DFT results

hcp Ru Σ13 (31-40)[0001] symmetric tilt grain boundary containing Si, substituting for Ru 0.6 Å from the boundary plane, one solute atom per 0.83 nm²; DFT (r2SCAN) (remark: this method missed its lab check); segregation energy from a substitutional site in bulk Ru (negative if bound): -1.45 eV
boron arsenide (BAs) in F-43m, γ-line for a rigid shift of 1/2[1-10] on the (110) plane; HSE06 on r2SCAN geometries (remark: not checked against measurements); unstable stacking fault energy (relaxed only along the normal): 4138 mJ/m²
isolated neutral Si–Au atom pair, lowest electronic state found, spin-unrestricted; scalar-relativistic Hartree-Fock (remark: unlike r2SCAN's); net number of unpaired spins (1.2 Å apart): 3; net number of unpaired spins (1.3 Å apart): 3
gas-phase reaction Mo(C4H6)(CO)4 → Mo(C4H6)(CO)3 + CO, C4H6: butadiene; a collision-limit estimate on ωB97M-V//PBE0-D3(BJ) (remark: not checked against measurements); log10 of an upper bound on the high-pressure rate constant in s⁻¹ (200 °C): 4.3; log10 of an upper bound on the high-pressure rate constant in s⁻¹ (300 °C): 6.7; log10 of an upper bound on the high-pressure rate constant in s⁻¹ (400 °C): 8.4
gaseous Al(EtCp)Me, name: (ethylcyclopentadienyl)(methyl)aluminium; ωB97M-V without VV10//ωB97X-D3(BJ) (remark: not checked against measurements); mean static electronic polarizability: 19.7 Å³
substrate-free ZrO2 film with a thickness of 8 cation layers, cut parallel to the (011) plane of the polar Pca21 crystal, polar axis c, with 1 H2O taken up on each face and 1 × (H⁺ taken off on the positive face and H⁺ added on the negative face) per 38 Å² cell; LDA on r2SCAN+rVV10 geometries (remark: not checked against measurements; rough, as the bare film leaves this phase); energy change from the bare film (per cell, taking up H2O, negative if favorable): -3.006 eV
decomposition of adsorbed Sc(CH3CH(CH2)CH3)Cl2 to adsorbed ScCl2 and CH3CH(CH2)CH3 species on the Al/Sc-terminated (111) surface of Al3Sc; harmonic transition-state theory on RPBE//rev-vdW-DF2 (remark: an earlier saddle may be higher); log10 of the forward rate constant in s⁻¹ (200 °C): 8.7; log10 of the forward rate constant in s⁻¹ (300 °C): 9.3; log10 of the forward rate constant in s⁻¹ (400 °C): 9.7; log10 of the backward rate constant in s⁻¹ (300 °C, per site at unit coverages): 11.0
gas-phase ion-pair formation e⁻ + SnMe3(NEt2) → SnMe2(NEt2)⁺ + CH3⁻ + e⁻; ωB97M-V//ωB97X-D3(BJ) (remark: not checked against measurements); thermochemical threshold energy at 0 K: 8.73 eV
gas-phase reaction Ge(dmamp)2 + H2O → Ge(OH)(dmamp) + Hdmamp, dmamp: 1-dimethylamino-2-methyl-2-propoxo; ωB97M(2)//PBE0-D3(BJ) (remark: not checked against measurements); reaction enthalpy at 298 K: 19.3 kJ/mol
β-Si3N4(0001) with 6.0 OH and 6.0 NH per nm², ethanol adsorbed, 1.50 nm² cell, gas at 10 Pa; transition-state theory on r2SCAN+rVV10 (remark: not checked against measurements; the slab has a lower form); log10 of the equilibrium fractional coverage by the intact molecule, ignoring reactions (250 °C): -5.6
melt-quenched amorphous InGaZnO4 (quench rate 3 K/ps), In atom (bonded to 6 O; 3.93 Å from the defect) at an O vacancy holding one H (charge +1; as H on metal; the missing O was bonded to 3 In; nearest metals In at 1.9 Å, In at 2.2 Å, In at 2.3 Å, Ga at 2.9 Å and Ga at 3.5 Å); HSE06 on r2SCAN geometries (remark: such values missed their lab check, which had only other elements; a learned potential made the glass); quadrupole coupling C_Q of ¹¹⁵In: -143 MHz
silicon (100) surface, initially bare with p(2×2) buckled dimers, after adsorption of 1.7 × 10¹⁴ HCl molecules/cm², 1.18 nm² cell; r2SCAN+rVV10 (remark: from a provisional projection); mean Cl-Si ICOHP (added Cl bonded to 1 Si): -7.01 eV; mean Cl-Si bond order ICOBI (added Cl bonded to 1 Si): 0.88
gaseous Ir(allyl)2, name: bis(allyl)iridium; ωB97M-V//ωB97X-D3(BJ) (remark: not checked against measurements; spin-contaminated); vertical ionization energy: 7.44 eV
organosilicate glass (SiCOH) with one methyl group to three Si (modelled as Si30C10O55H30), one H2O molecule, at one cell's bottleneck, in a ring of 10 Si and 10 O atoms, centred 2.58 Å from the nearest atom of the undisturbed glass, closest contact H to O 1.86 Å; r2SCAN on r2SCAN+rVV10 geometries (remark: not checked against measurements; the glass is a bond-switching model); barrier to permeation (highest point of the easiest path through the glass, relative to the free gas): 0.11 eV; barrier to diffusion (highest point of the easiest path through the glass, relative to the lowest site): 0.50 eV
dissociation of adsorbed CH3OH into adsorbed CH3O and H on F-precovered Mo(110) (10.7 F atoms per nm²), 1.12 nm² cell; r2SCAN+rVV10//rev-vdW-DF2 (remark: not checked against measurements; the layer rearranges into a lower form than its reference; the layer has a lower arrangement that the search missed); reaction energy (each species adsorbed separately): -1.13 eV
aqueous-phase scission of the indium–phosphorus bond in In(OH)2(H2O)-PH2 (a molecular model for InP) by the HF2⁻ ion, 3 further explicit waters, etchant at 1 mol/L, a path on which the metal first binds the new group; ωB97M-V/SMD//B3LYP-D4 (remark: this method missed its lab check; includes the metal's uptake of water; the metal may hold too few waters); electronic energy of the product complex relative to the separated reactants: -70.9 kJ/mol
InP (F-43m) with Be replacing 3.12% of the In atoms (6.1×10²⁰ cm⁻³), periodic array of neutral dopants, at the undoped r2SCAN+rVV10 lattice, no spin-orbit coupling; TASK on r2SCAN geometries (remark: not checked against measurements); shift of the valence band edge on doping (aligned at the host's cores): 0.041 eV; spectral weight kept by the valence band edge: 98 %; share of the valence band edge on Be: 0.3 %; shift of the conduction band edge on doping (aligned at the host's cores): 0.040 eV; spectral weight kept by the conduction band edge: 99 %; share of the conduction band edge on Be: 0.7 %
hydrogenated a-SiC containing 42 atom % H (Si40C44H60 supercell), one He atom, at one cell's lowest site, centred 2.42 Å from the nearest atom of the undisturbed glass, closest contact He to H 2.44 Å; PBE0-D3(BJ) on r2SCAN+rVV10 geometries (remark: not checked against measurements; the glass is a bond-switching model); solution energy (from the free gas, negative if bound): -0.02 eV
dissociation C10H16N2O8 ⇌ C10H15N2O8⁻ + H⁺ in water, ligand, in any protonation state: ethylenediaminetetraacetate; PBE0-D3(BJ)/SMD//B3LYP-D4 with no outer waters and a literature proton hydration energy (remark: the same calculation in ωB97M-V/SMD missed its lab check; the method's mean absolute error on like measurements is 3.8 log units); pKa at 25 °C: 4.4
amorphous SiO2 with 4.1 OH per nm², reaction O-H* + SiH2I2 → O-SiH2I* + HI, 1.45 nm² cell; optB88-vdW//r2SCAN+rVV10 (remark: r2SCAN+rVV10 missed its lab check on barriers; one patch of a glass that a learned potential made; the slab has a lower form); activation barrier (from the adsorbed state): 1.04 eV; transition-state energy (relative to the separated reactants): 0.14 eV
O-deficient orthorhombic Pca2_1 HfO2 with uncompensated vacancies on 3.12% of the O sites, clamped to the polar phase's (111) plane at -2% biaxial strain, in its own lowest orientation, Hf32O62 cell; DFT-PBEsol (remark: not checked against measurements); shortest edge of the pseudocubic cell: 4.979 Å; middle edge of the pseudocubic cell: 4.987 Å; longest edge of the pseudocubic cell: 5.179 Å
SiMe2(NMe2)2 adsorbed on bare β-Ga2O3(010), coverage 0.73 per nm², reacted: split into SiC4H12N (on Ga and O) and C2H6N (on Ga), 1 Si-N bond opened; ωB97M-V//r2SCAN+rVV10 (remark: not checked against measurements; the surface is metastable, as it has a lower form; other products may be lower); reactive adsorption energy from the gas (negative if exothermic): -4.28 eV
a-InGaZnO (In:Ga:Zn = 1:1:2) with one O atom replaced by N, charge 0, with N bonded to Zn at 1.97 Å, Zn at 2.04 Å, Ga at 2.06 Å, In at 2.14 Å; DFT (r2SCAN) (remark: a learned potential made the glass); Bader charge of that N: -1.23 e
wurtzite AlN(0001) thin film sandwiched between VN(001) electrodes under short-circuit conditions, 8 cation planes thick, rock-salt VN strained to fit the film, abrupt single-domain model; r2SCAN+rVV10 (remark: this method missed its lab check; the electrode is strained by up to 7.3%; an electrode reconstructed; sensitive to spin; includes any change in the interface's bonding); change in the electron barrier on polarization switching (pointing away from the electrode minus toward it): -0.11 eV; change in the electron barrier on polarization switching (pointing away from the electrode minus toward it, scaled to a thick film): -0.11 eV; effective screening length: -0.004 Å